First-principles data

second transition state in the aqueous cleavage of the Si-C bond of Si(CH2SiH3)F2-CH2SiH3 (a cluster model of SiC or SiCO) by F⁻, 3 further explicit waters, etchant at 1 mol/L, associative path; at this point: Si-O forms, Si-C breaks and H transfer / B3LYP-D4/C-PCM / Si-C bond distance (bond to the leaving group): 2.443 Å / magnitude of the imaginary vibrational frequency: 1116 cm^-1 / Si-O distance (forming bond): 1.860 Å / angle between the incoming and leaving groups at the reaction center: 73 °
monoclinic Ga₂O₃, N interstitial, net magnetization 1 μB (q = 0), 0 μB (q = -1), metastable geometry for q = 0 / HISS (remark: the carrier changes its orbital on the way; the host also self-traps holes; such barriers missed their lab check, and real ones can be far lower) / activation barrier for capture of a hole at charge -1, Marcus model: 0.30 eV
decomposition of surface-bound Al(N(CH₃)₃) to an adsorbed aluminum atom and adsorbed N(CH₃)₃ on the copper (111) surface / rev-vdW-DF2 / length of the breaking Al-N bond in the transition state: 3.37 Å / magnitude of the TS imaginary frequency with the slab atoms held fixed: 55 cm^-1 / q_Bader(ads) at the TS: 0.81 e / zero-point energy contribution to the forward activation barrier: -0.07 eV
amorphous Al₂O₃ surface at a coverage of 7.2 OH per nm², N atom (in C10H31N5Ta; bonded to 2 C and Ta; one of 4 alike) of reacted Ta(NMe2)5 (turned into C10H31N5Ta (with H from the slab, on O)), coverage 0.45 × 10¹⁴ cm⁻² / PBEsol ΔSCF on r²SCAN+rVV10 geometries (remark: its lab check passed, but had no case like this; one small patch, and a learned potential made the glass; the surface is metastable, as it has a lower form; other products may be lower) / N 1s binding energy (referenced to the vacuum level of the adsorbate-free surface, calibrated to one measured line): 403.02 eV
perovskite SrTiO₃ with 4 Sr replaced by Ca in a supercell of 8 formula units, one quasi-random cell, (001) film at +2% biaxial strain, space group Pm, pseudocubic axes a ≤ b, single domain at 0 K and fixed strain / GGA-PBEsol (remark: the same calculation in r2SCAN+rVV10 missed its lab check; the perovskite cell's tilts and polarity may come from its cation order; for one orientation of the dopants; the cell is polar, so this may be a frozen ferroelectric's response; omits the quantum motion that keeps real SrTiO3 non-polar) / mean static dielectric constant ε0: 55.4 / out-of-plane static dielectric constant: 64.0 / static κ along the a axis: 33.6 / static κ along the b axis: 68.6 / static εr along c: 64.0
OH-terminated amorphous SiO₂ (4.1 OH nm⁻²), band of the antisymmetric C-H stretch of CH3 bonded to C (5 modes per cell) at the reacting site before the step O-H* + O-Hf(NEtMe)3* → (O)2Hf(NEtMe)2* + HNEtMe (earlier: Hf(NEtMe)4 binds at O-H and loses NEtMe as HNEtMe), computational cell 1.5 nm² in area / r²SCAN+rVV10 (remark: such values missed their lab check in r2SCAN+rVV10; one small patch, and a learned potential made the glass) / min. harmonic freq. in the band: 3085 cm^-1 / highest harmonic frequency in the band: 3112 cm^-1
the aqueous cleavage of the Zn-O bond of Zn(OH)(H2O)2-OZn(OH)(H2O)2 (a cluster model of an oxide of In, Ga, Zn or Sn, such as IGZO or ITO) by H2O2 (keeping its O-O bond), 3 further explicit waters, etchant at 1 mol/L, a path on which the metal first binds the new group / ωB97M-V/SMD//B3LYP-D4 (remark: this method missed its lab check; the change with temperature is unreliable; the metal has fewer neighbors than in many solids, so may react far more easily than its film; the metal may hold too few waters; ωB97M-V's barriers on metals are below measured ones; forms with a further bridge, which can be much lower, were left out) / Gibbs free energy of activation ΔG‡ at 80 °C for the greatest climb from the reactants or any previously reached minimum: 33.6 kJ/mol / common logarithm of the transition-state theory (TST) rate per bond per second in 1 molar etchant at 80 °C: 7.9
Zn/GaSe monolayer with one upper-face Se monovacancy (one Zn atom, no substrate), landing site for approach from below / r²SCAN+rVV10 (remark: this method missed its lab check) / vertical displacement from the sheet midplane, upward positive: -5.35 Å
the 180° domain wall on (100) in polar orthorhombic (Pca21) Zr0.75Hf0.25O2, with the tetragonal pattern reversed and the polar layers in register, cations ordered with one Hf in each 12-atom cell / GGA-PBEsol (remark: not checked against measurements) / domain wall energy per unit area: 233.5 mJ/m² / barrier for the whole domain wall to move one step, with oxygen crossing the cation plane: 50.7 mJ/m² / polarization difference across the wall, with oxygen crossing the cation plane: 133.2 μC cm⁻²
the reaction Ru(CH2CHCHCH2)(PhEt)* + O* → Ru(cyclo[C(CHCH3)CHCHCHCHCH])(CH2CHCHCH2)* + OH* on Ru(0001), PhEt: ethylbenzene / RPBE//rev-vdW-DF2 (remark: this method puts whole depositions too far uphill) / ΔE_rxn (species adsorbed separately): 0.01 eV
freestanding rutile-type SnO₂ (P42/mnm) nanosheet with (100) faces and a thickness of 6 cation layers, 2×1 surface unit cell, area 30 Å², HCl adsorbed on both sides, 2 on each / r²SCAN+rVV10 (remark: the same calculation in HSE06 missed its lab check; sensitive to the arrangement of H; the k-mesh can miss a band edge) / ionisation energy from the bulk band edge (mean of both faces): 8.34 eV
monoclinic HfO₂, Al substituting for Hf / HSE / dNN(Al–O) at q = +1: 1.80 Å / Al displacement from the ideal lattice site, charge state +1: 0.46 Å / dNN(Al–O) at q = -1: 1.86 Å / Al displacement from the ideal lattice site, charge state -1: 0.24 Å
fluorinated cubic bixbyite In₂O₃(111), with 3.4 bridging F per nm², after replacing 3.4 O per nm² by 2 F each, removal of one surface atom as InF3(g), periodic surface cell, 1.78 nm² in area / rev-vdW-DF2//r²SCAN+rVV10 (remark: not checked against measurements; a rebuilt layer, which a real surface needn't reach; an upper bound) / ΔE_removal at the most favorable site found, with any ligands drawn from the surface: 4.28 eV
oxidative addition W(CO)₅(g) + Si₂H₆(g) → W(SiH₃)₂(CO)₅(g) / transition-state theory with Eckart tunneling on PBE0-D3(BJ)//ωB97X-D3(BJ) (ωB97X-V for some structures) (remark: the same calculation in ωB97M-V missed its lab check on rates; overstated, as the saddle lies below the reactants; may be far slower at low pressure) / log10(k∞/cm³ molecule⁻¹ s⁻¹) at 100 °C: -11.0 / log10(k∞/cm³ molecule⁻¹ s⁻¹) at 200 °C: -11.7 / log10(k∞/cm³ molecule⁻¹ s⁻¹) at 300 °C: -12.1 / log10(k∞/cm³ molecule⁻¹ s⁻¹) at 400 °C: -12.3
aqueous complexation reaction [Sn(OH)₆]²⁻ + C₂H₂O₄ = [Sn(C₂O₄)(OH)₄]²⁻ + 2 H₂O, ligand, in any protonation state: oxalate / r²SCAN-D4/SMD//B3LYP-D4 with no outer waters (remark: not checked against measurements, and ωB97M-V/SMD's mean absolute error on binding constants is 8.1 log units) / decimal logarithm of the equilibrium constant K at 25 °C: 23.0
vapor-phase H₂O addition to RuO₄ producing RuO₃(OH)₂ / ωB97X-D3(BJ) / Hirshfeld partial charge on the Ru atom of the first reactant: 1.07 e / r(H-O) for the reacting bond of reactant 2: 0.96 Å / MBO of the reacting H–O bond in reactant 2: 1.00
TiSi2 in Fddd, slip by [010] on (101), between atomic planes 1.04 Å apart, axes b < a < c / PBEsol on r²SCAN geometries (remark: not checked against measurements) / γ_usf with in-plane atomic positions held fixed and relaxation along the plane normal: 2888 mJ/m²
h-BN-like Al₀.₇₅Sc₀.₂₅N with 12.5% Y substitution on the cation sublattice, layers constrained to be planar, cell and ions relaxed to zero stress, single Al₃₀Sc₁₂Y₆N₄₈ SQS cell / HSE06 on r²SCAN+rVV10 geometries (remark: not checked against measurements) / valence band edge relative to the wurtzite VBM, with levels aligned at the anions: 1.17 eV / conduction band edge position relative to the wurtzite conduction band edge, aligned at the anions: -0.54 eV
interstitial H in amorphous In-Ga-Zn oxide (In:Ga:Zn = 4:2:3) / HSE06 (relaxed in HSE06) (remark: a learned potential made the glass; not checked against measurements; the RPA puts such levels lower in energy; some of its traps are shallow in r2SCAN, and may ionise in a larger cell) / spread (1σ) of the +1/-1 defect transition level over sites: 0.22 eV / standard deviation among sites of the charge-state transition level (+1/-1), after any energetically downhill hop in either charge state: 0.21 eV
reaction MoH2Cp2* + H* → MoHCp2* + H2* on Si-terminated hexagonal MoSi2(10-11) / RPBE//rev-vdW-DF2 (remark: this method puts whole depositions too far uphill; the surface itself rearranges) / ΔE_rxn (species adsorbed separately): 0.36 eV
wurtzite AlN doped with 8.33% Gd on the cation sites, zero stress, single Al₄₄Gd₄N₄₈ SQS, lowest-energy unconstrained switching path found, 48 f.u. reversed / HSE06 on r²SCAN+rVV10 geometries (remark: not checked against measurements) / energy barrier for polarization reversal: 67.7 meV per formula unit
gaseous TeH(iPr)⁻, doublet, in loosely held pieces, anion of: hydrido(isopropyl)tellurium / ωB97X-D3(BJ) / net Hirshfeld charge on the Te atom: -0.79 e / Hirshfeld atomic spin population of tellurium: 0.01
electron attachment to an isolated SiH₂(NCO) molecule with dissociation into neutral SiH₂ and the NCO⁻ anion / B2GP-PLYP-D3(BJ)//ωB97X-D3(BJ) (remark: not checked against measurements) / thermodynamic energy threshold E_thr at 0 K: 0.59 eV
(110)-oriented Mo with a (2×1) superstructure of O in threefold hollows (one O per two surface Mo atoms), butanethiol adsorbed, 1.12 nm² of surface per supercell / r²SCAN+rVV10 / shortest distance from the molecule's S to the surface's Mo: 2.59 Å / total Bader charge of the adsorbed molecule: 0.12 e
Ge-I, Ag at a substitutional site, net magnetization 2 μB (q = -1), 1 μB (q = -2) / r²SCAN (remark: the spin is unsure; such values missed their lab check) / FWHM at 0 K of the luminescence from hole capture by a centre of charge -2: 0.05 eV
initially bare CoSi2(111), ending in a Si-Co-Si trilayer, after adsorbing 8.2 F per nm², periodic surface cell, 1.10 nm² in area / r²SCAN+rVV10 / initial-state mean Bader charge of the surface silicon atoms that go on to bond 1 added F: 0.41 e / average Bader charge on surface Si atoms with 1 added F, after surface modification: 1.17 e / initial mean bond distance to back-bonded Co neighbours, intact bonds, for surface Si that takes up 1 added F: 2.264 Å / mean bond distance from surface Si carrying 1 added F to its back-bonded Co neighbours, intact bonds, after modification: 2.389 Å
gas-phase dissociative electron attachment e⁻ + Se(NHMe)2 → Se(NHMe)⁻ + NHMe / CCSD(T)//ωB97X-D3(BJ) (remark: not checked against measurements) / thermodynamic energy threshold E_thr at 0 K: 0.74 eV
bare W(110) slab, full inhibitor layer of hexamethyldisilazane (bound by SiMe3(NHSiMe3) → Si2C6H18N* + ½ H2), inhibitor coverage 2.0 nm⁻² (molecules), 1.48 nm² cell / r²SCAN+rVV10 (remark: a molecule has in effect broken) / work function (WF): 2.97 eV
the gas-phase dissociative electron attachment e⁻ + SiHFClI → SiHFI⁻ + Cl / CCSD(T)//ωB97X-D3(BJ) (remark: not checked against measurements) / thermodynamic energy threshold E_thr at 0 K: 2.36 eV
Si0.5Ge0.5(100)-(2×1), with one H on each dimer atom, band of the rock of CH3 bonded to Si (mixed with the antisymmetric Si-C stretch of CH3 bonded to Si; the 3rd highest in wavenumber of 3 such; 3 modes per cell) at the reacting site after the step Si-H* + SiMe3(NMe2) → Si-SiMe3* + HNMe2, 1.2 nm² cell / r²SCAN+rVV10 (remark: not checked against measurements; this method's intensities are noisy on Si and Ge, and weak ones by twofold or more; one random arrangement of the alloy; the product may have lower forms) / infrared band strength per cell for out-of-plane polarisation: 0.9 km/mol
amorphous SiN:H containing 20 at.% hydrogen (modeled as Si₄₄N₆₂H₂₆), reaction Si-N + H2 → Si-H + H-N of one molecule with one Si-N bond, for cleavage of one 1.88 Å bond selected for a low transition-state energy, where the attacked Si has 4 N neighbors and the departing N has 3 Si neighbors, with angles of 119° and 129° to the bond at that N / r²SCAN on r²SCAN+rVV10 geometries (remark: the same calculation in r2SCAN+rVV10 missed its lab check on reaction energies; the glass is a bond-switching model; counted from a lower form of the glass) / E(product) − E(empty glass) − E(free molecule): -0.56 eV
amorphous In-Ga-Zn-O (In:Ga:Zn = 2:1:2), In atom (bonded to 5 O and 1 H; to 6 O without the defect; 2.19 Å from the defect) at an O vacancy holding one H (charge -1; as H on metal; the missing O was bonded to 2 In and 2 Zn; nearest metals In at 2.2 Å, In at 2.2 Å, Zn at 2.5 Å, Zn at 2.9 Å and Zn at 3.0 Å) / LAK on r²SCAN geometries (remark: such values missed their lab check, which had only other elements; a learned potential made the glass; it may ionize in a larger cell; metals trap two of the electrons, and in HSE06 such forms are almost never as stable as charge +1; includes a lasting rearrangement of the glass) / C_Q(¹¹⁵In): -242 MHz